DFT results

formula; space group; case; theory; remark; result
interstitial O in amorphous In-Ga oxide (In:Ga = 3:1); -; at a site where it rests at charge 0 as a peroxide ion, with O bonded to In at 2.11 Å, In at 2.13 Å, and O bonded to In at 2.12 Å, Ga at 2.14 Å, Fermi level at the conduction band minimum, against ½O2; HSE06 (relaxed in HSE06); "a learned potential made the glass; not checked against measurements, and a related check on crystals missed; one site in one model; includes a lasting rearrangement of the glass"; E_form, charge state 0 1.09 eV
wurtzite CdS; P63mc; F on S's site; DD-RSH-CAM; -; "d_min(F–Cd), q = -1 2.21 Å; distance of the F atom from the lattice site, charge -1 1.37 Å"
baddeleyite-type hafnia; -; Os-on-Hf substitution (Os_Hf), net spin 3 μB at charge +1 and 2 μB at charge 0; DD-r2SCAN; "the host also self-traps holes; such barriers missed their lab check, and real ones can be far lower"; "classical hole capture barrier at charge 0 from the configuration coordinate diagram 1.61 eV; Marcus-theory energy barrier to hole capture, initial charge 0 1.40 eV"
H-Si(100) surface (2×1, 1 H on each dimer atom); -; etch step (*Si)2(*SiH)Si(NH2) + H2O(g) → (*Si)2Si(NH2)(OH) + *SiH2 (H2O breaking the Si-Si dimer bond), 1.18 nm² cell; rev-vdW-DF2//r2SCAN+rVV10; r2SCAN+rVV10 missed its lab check on barriers; "energy barrier from the adsorbed reactants to the transition state 1.28 eV; barrier height relative to the separated reactants 0.95 eV; activation energy of the reverse reaction 1.85 eV"
TiCl4 adsorbed on bare zinc-blende ZnS(110); -; coverage 0.82 per nm², intact; r2SCAN+rVV10; this method missed its lab check; ΔE_ads (negative means binding) -0.83 eV
clean Cu(111) surface; -; full inhibitor layer of benzoic acid (bound by PhCOOH → C7H5O2* + ½ H2), 1.48 nm² cell, 5.4 molecules per nm²; r2SCAN+rVV10; this method missed its lab check on layers' densities and losses; "average energy change of the reaction per molecule -1.13 eV; re-adsorption reaction energy of the least strongly bound molecule -0.73 eV"
NbBr₄ (niobium tetrabromide); C2/m, #12; -; RPBE//rev-vdW-DF2; not checked against measurements; enthalpy of formation (from solid Nb and Br₂ gas) -0.87 eV per atom
non-crystalline SiC hydrogenated to 42 at.% H (cell formula Si₄₀C₄₄H₆₀); -; reaction Si-Si + NH3 → Si-NH2 + H-Si of one molecule with one Si-Si bond, at one 2.47 Å bond picked for a low transition state, with the attacked Si bonded to 3 C and 1 Si, and the leaving Si to 3 C and 1 Si at angles of 101°, 110° and 119° to the bond; PBE0-D3(BJ) on r2SCAN+rVV10 geometries; the glass is a bond-switching model; "computed band gap at Γ of the host cell before the molecule is added 4.67 eV; computed supercell band gap at Γ with the unreacted molecule nearby 4.54 eV; computed zone-center band gap of the transition-state supercell 3.46 eV; computed Γ-point band gap of the product supercell 4.78 eV"
F-for-O substitution in amorphous In-Zn oxide with 1 In to every 3 Zn; -; at an O site originally bonded to Zn at 1.95 Å, Zn at 1.98 Å, Zn at 2.01 Å, In at 2.22 Å; HSE; "a learned potential made the glass; not checked against measurements; one site in one model"; "ΔE_rxn of O vacancy filling (½F₂ reference, charge 0 → +1, E_F = E_C, negative when favored) -4.44 eV; ΔE_rxn of O vacancy filling (½F₂ reference, charge +2 → +1, E_F = E_C, negative when favored) -5.38 eV"
amorphous In-Ga-Zn-O (In:Ga:Zn = 2:3:1); -; "In atom (neighbours O at 2.08, 2.13, 2.16, 2.22 and 2.22 Å; nearest metal Zn at 3.22 Å; 2.46 Å from the defect) at an O vacancy (charge +1; the missing O was bonded to 2 In and 1 Ga; nearest metals Ga at 1.8 Å, In at 2.5 Å, In at 2.5 Å, Zn at 2.9 Å and Ga at 3.0 Å)"; HSE06 on r2SCAN geometries; "a learned potential made the glass; it may ionize in a larger cell; this form is never the stable one in HSE06"; "s-orbital spin population in the atom's PAW sphere 0.016 electrons; p contribution to the atom's net spin in its projector augmented-wave (PAW) sphere 0.007 electrons; d-projected spin population within the atomic PAW sphere 0.004 electrons"
splitting of chemisorbed AlHCl into adsorbed AlH and a chlorine adatom on Al-terminated RuAl(100); -; -; harmonic transition-state theory on RPBE//rev-vdW-DF2; -; "log10(k_f/s⁻¹) at 200 °C 7.7; log10(k_f/s⁻¹) at 300 °C 8.6; log10(k_f/s⁻¹) at 400 °C 9.2; base-10 logarithm of the per-site reverse rate constant in s⁻¹ at 300 °C and unit coverages 8.3"
isolated system of one neutral chlorine atom and one neutral lanthanum atom; -; lowest electronic state found, spin-unrestricted; scalar-relativistic CCSD(T); unlike r2SCAN's; "excess of α over β electrons at an interatomic distance of 0.4 Å 0.00; excess of α over β electrons at an interatomic distance of 1 Å 0.00; excess of α over β electrons at an interatomic distance of 1.3 Å 2; excess of α over β electrons at an interatomic distance of 1.5 Å 0.00; excess of α over β electrons at an interatomic distance of 1.6 Å 0.00; excess of α over β electrons at an interatomic distance of 2 Å 0.00"
F-for-O substitution in amorphous Ga-Zn oxide with 1 Ga to every 5 Zn; -; at an O site originally bonded to Ga at 1.82 Å, Zn at 1.94 Å, Zn at 2.07 Å, Zn at 2.11 Å; r²SCAN; "a learned potential made the glass; not checked against measurements; one site in one model; the ion has left its site, so it's more like an interstitial near a neutral vacancy"; transition level ε(+1/-1) measured down from the CBM -0.78 eV
the gas-phase dissociative ionization e⁻ + GaCl(NMe2) → GaCl + NMe2⁺ + 2 e⁻; -; -; PBE0-D3(BJ)//ωB97X-D3(BJ); "not checked against measurements; a ground state's spin is unsure; the ion is taken intact, though it has a lower isomer"; thermochemical threshold at 0 K 9.50 eV
the aqueous reaction Si(OH)(NH2)(SiH3)2 + H2O2 → Si(OH)(NH2)(SiH3)(OSiH3) + H2O; -; undissociated molecules at 1 mol/L in pure water, no explicit solvent; ωB97M-V/C-PCM//B3LYP-D4; checked against only a few measurements; free energy of reaction ΔG_r (T = 25 °C) -541.9 kJ mol⁻¹
bare C54-TiSi2(001); -; "F atom (bonded to Ti of the surface; one of 3 alike) of reacted hexafluorobutadiene (split into C4F3 (on Si and Ti) and 3 × F (on Ti)), coverage 0.64 per nm²"; RPBE ΔSCF on r2SCAN+rVV10 geometries; "not checked against measurements; the thin slab distorts; the surface is metastable, as it has a lower form; other products may be lower"; core-level shift (CLS) of F 1s, after addition of the surface's pre-adsorption work function, with respect to F bonded to C and 1.31 Å from its heavy neighbour in the free C₄F₆ molecule -7.42 eV
amorphous In-Zn oxide (In:Zn = 2:1); -; H on metal at an O vacancy holding two H (charge 0); HSE06 on r2SCAN geometries; "such values missed their lab check, which had only other elements; a learned potential made the glass; some sites aren't minima in HSE06"; "²H C_Q magnitude (mean of 4 sites) 0.059 MHz; ²H C_Q magnitude (min. of 4 sites) 0.047 MHz; highest absolute value of C_Q(²H) across 4 sites 0.079 MHz; variability (1 SD) in the magnitude of the ²H QCC (C_Q) across 4 sites 0.014 MHz"
the reaction cyclo[CCHCHCHCHCH]* → cyclo[CCCHCHCHCH]* + H* on Ru(10-15); -; -; RPBE//rev-vdW-DF2; not checked against measurements; ΔE of reaction with adsorbates at infinite separation 0.03 eV
pseudomorphic Pt/Zn(0001); -; -; rev-vdW-DF2; "the same calculation in r2SCAN+rVV10 missed its lab check on wetting; the program warned about an electronic state"; energy released per atom on forming the first monolayer from free gas-phase atoms (positive if exothermic) 5.85 eV
GaN (P63mc) at a doping level of 2.7×10²¹ cm⁻³ (6.25% substitution of N by S); -; periodic array of neutral dopants, at the undoped r2SCAN lattice, no spin-orbit coupling; r²SCAN; "not checked against measurements; its carriers are neither clearly free nor bound; the conduction band edge is ill-defined"; "shift of the lowest split CBM level upon doping -0.254 eV; spectral weight (split conduction band edge, lowest level) 79 %; energy of the second-lowest split conduction-band-edge level in the doped crystal relative to the undoped edge 1.210 eV; unfolded spectral weight of the second-lowest component of the split conduction band minimum 15 %"
La on Si's site in a stack of amorphous SiO₂ between TaN(001) electrodes with 4.0 more O per nm²; -; 3.7 Å from the electrode's outer plane at interface 1, in the amorphous SiO2, at a site bonded to 4 O, 8.0×10¹³ per cm²; GGA-PBEsol; "one site in one model; includes another atom's leaving its site; only its sign was checked against measurements"; ΔSBH for electrons (positive = increase in effective work function) -0.62 eV
p(2×1)-O/Mo(110) (0.5 ML, threefold hollow); -; Si atom (bonded to 4 F, and to O of the surface) of intact adsorbed SiF4, coverage 0.89 per nm²; r2SCAN ΔSCF on r2SCAN+rVV10 geometries; "not checked against measurements; partly dissociated, with a bond stretched by over 18%; at best metastable, as a reacted form is lower"; "Si 2p3/2 binding energy shift relative to Si bonded to 4 F in gas-phase SiF₄, with the work function of the adsorbate-free surface added -3.36 eV; initial-state Si 2p3/2 CLS vs Si bonded to 4 F in SiF₄(g), after adding Φ of the adsorbate-free surface -0.66 eV; core-hole relaxation component of the silicon 2p3/2 binding energy shift relative to Si bonded to 4 F in an isolated SiF₄ molecule, vacuum-aligned by adding the work function of the adsorbate-free slab -2.70 eV"
molybdenite (molybdenum disulphide); P6₃/mmc, #194; O-on-S substitution (O_S), in the growth that favours it most, with chemical potentials relative to the elements of -1.98 eV for O and -0.22 eV for S; r2SCAN+rVV10 with HSE06 band edges; not checked against measurements; "formation energy E_f of the defect with charge 0 for a Fermi level at the top of the valence band 0.52 eV; defect formation energy at mid-gap 0.52 eV"
interstitial B at the coincidence interface of Al-terminated θ-CuAl2(001) with O-terminated α-quartz SiO2(0001); -; one solute atom per 1.08 nm², matched at 3:5 surface cells, rotated by 15°, SiO2 strained by 3.5% and -0.4%; RPBE; "the same calculation in r2SCAN missed its lab check; an idealized interface, with no sites tried inside the SiO2; the partner has distorted; the conductor would break within itself first; the fracture surfaces are metastable; the bare oxygen-rich face may have a lower form"; free-surface minus interface segregation energy per solute atom (Rice-Wang, negative = embrittling), with the solute on the CuAl₂ fracture surface 0.51 eV
wurtzite ZnO; P63mc; Sn on Zn's site next to interstitial H, charge +1, Cs symmetry, atom: the defect's H, with 1 O as neighbours; r²SCAN; -; "Einstein wavenumber ν̃_E in the stiffest direction with the remaining atoms held fixed 3453 cm⁻¹; second-highest vibrational wavenumber from the single-atom partial Hessian (all other atoms frozen) 885 cm⁻¹; Einstein wavenumber along the softest principal axis (all other atoms fixed) 809 cm⁻¹"
InGaZnO₄ in the amorphous state; -; "O atom (of a hydroxyl; neighbours Zn at 1.95 Å (which has 4 O), In at 2.11 Å (6 O), In at 2.41 Å (6 O); H at 0.979 Å; 0.98 Å from the defect) at interstitial H (charge +1; as a hydroxyl; nearest metals Zn at 2.3 Å, Zn at 2.5 Å, In at 2.5 Å, In at 2.6 Å and In at 2.8 Å)"; HSE06 on r2SCAN geometries; "such values missed their lab check; a learned potential made the glass"; "¹⁷O quadrupolar coupling constant C_Q -4.89 MHz; quadrupolar asymmetry 0.32"
splitting of chemisorbed SiH₃Cl into adsorbed SiH₃ and a chlorine adatom on Si-terminated Mo₅Si₃(110); -; -; harmonic transition-state theory on rev-vdW-DF2; "this method missed its lab check on barriers; a lower path, on which other bonds change too, may exist; it probably has a faster way to split"; "log10(k_f/s⁻¹) at 200 °C 1.8; log10(k_f/s⁻¹) at 300 °C 3.7; log10(k_f/s⁻¹) at 400 °C 5.0; base-10 logarithm of the per-site reverse rate constant in s⁻¹ at 300 °C and unit coverages -3.5; log10 of the reactive sticking probability at 300 °C -1.5"
amorphous In-Ga-Zn-O (In:Ga:Zn = 10:1:1); -; "In atom (bonded to 5 O; 3.73 Å from the defect) at interstitial H (charge -1; as a hydroxyl; nearest metals In at 2.6 Å, Ga at 2.7 Å, In at 2.7 Å, In at 3.1 Å and Zn at 3.2 Å)"; r²SCAN; "not checked against measurements; a learned potential made the glass; metals trap two of the electrons, and in HSE06 such forms are almost never as stable as charge +1; includes a lasting rearrangement of the glass; without the cell's charged background, about 0.2 eV higher per unit of positive charge; with the core hole its sign may differ"; "ΔE_B(In 1s, initial state) with respect to the pristine-film In average 0.18 eV; In 1s binding energy shift without final-state effects, relative to the same atom in the absence of the defect -0.01 eV"
zinc blende gallium antimonide; -; Cr-on-Ga substitution (Cr_Ga); r2SCAN+rVV10 with HSE06 band edges; "an unsure finite-size correction; such peaks were too low in GaN; this method missed its lab check on levels"; vertical emission energy for radiative hole capture by the -1 state 0.37 eV
clean ZrN(100); -; "surface N atom (bonded to 5 Zr; level with the surface's top heavy atom; one of 13 alike)"; r2SCAN on r2SCAN+rVV10 geometries; -; "Bader effective charge of nitrogen in the ground state -1.91 e; Q_Bader of N (final state, incl. core-hole charge) -1.56 e"
SiH₂Cl₂* → SiHCl₂* + H* on Cl-precovered Co/Si-terminated CoSi(100) (8.5 Cl/nm²); -; 1.17 nm² cell; RPBE//rev-vdW-DF2; "the surface itself rearranges; getting through the layer probably has a higher barrier; the top lies below the separated reactants or products"; E_a,app (from the gas-phase reactant) 2.12 eV
homogeneous gas-phase protolytic reaction between MoOF₄ and HCl producing MoOClF₃ and HF; -; -; transition-state theory with Eckart tunneling on PW6B95-D3(BJ)//ωB97X-D3(BJ); "the same calculation in ωB97M-V missed its lab check on rates; part of the path wasn't followed, so the barrier may be higher"; "log10 of the bimolecular rate constant in cm³/(molecule·s) at 100 °C (high-pressure limit) -20.4; log10 of the bimolecular rate constant in cm³/(molecule·s) at 200 °C (high-pressure limit) -18.8; log10 of the bimolecular rate constant in cm³/(molecule·s) at 300 °C (high-pressure limit) -17.8; log10 of the bimolecular rate constant in cm³/(molecule·s) at 400 °C (high-pressure limit) -17.0"